Computed values

ωB97M-V/SMD//B3LYP-D4 predicts that neutral Ga–P bond hydrolysis in Ga(OH)2(H2O)–PH2 (GaP cluster model) in water (hydrolysis pathway, in pure water, 2 extra water molecules treated explicitly) (remark: this method missed its lab check; includes the metal's uptake of water; the metal may hold too few waters) has an E_el(reactant complex) − E_el(separated reactants) of -61.5 kJ/mol, an electronic energy of the first transition state relative to the separated reactants (H transfer) of 20.9 kJ/mol, an electronic energy of the intermediate relative to the separated reactants (with the bond whole and no new group other than water on the metal) of -29.4 kJ/mol, an electronic energy of TS2 (Ga-P bond cleavage) relative to the separated reactants of -41.0 kJ/mol and a ΔE_el(separated reactants → product complex) of -46.6 kJ/mol.